r²SCAN run on tetragonal Sc9GaAl2 (P4/mmm) finished: scandium 3d occupation number per atom = 1.9, occupied Sc 3d band center relative to the Fermi level = -1.10 eV, gallium 4s occupation number per atom = 1.3, occupied Ga 4s band center relative to the Fermi level = -6.37 eV, gallium 4p occupation number per atom = 2.9, occupied Ga 4p band center relative to the Fermi level = -1.89 eV
r²SCAN+rVV10 run on orthorhombic GdO(IO3) (Pca2_1) finished: oxygen 2p occupation number per atom = 4.9, mean energy of the filled oxygen 2p states measured from the valence band edge = -2.56 eV
r²SCAN run on orthorhombic MgIn2Sn3 (Cmmm) finished: indium 5s occupation number per atom = 1.4, occupied In 5s band center relative to the Fermi level = -4.67 eV, indium 5p occupation number per atom = 1.7, occupied In 5p band center relative to the Fermi level = -3.81 eV, tin 5s occupation number per atom = 1.6, occupied Sn 5s band center relative to the Fermi level = -6.89 eV
r²SCAN run on tetragonal VRhPt14 (P4/mmm) finished: vanadium 3d occupation number per atom = 3.7, occupied V 3d band center relative to the Fermi level = -2.37 eV, rhodium 4d occupation number per atom = 8.2, occupied Rh 4d band center relative to the Fermi level = -2.77 eV, platinum 5d occupation number per atom = 8.9, occupied Pt 5d band center relative to the Fermi level = -3.54 eV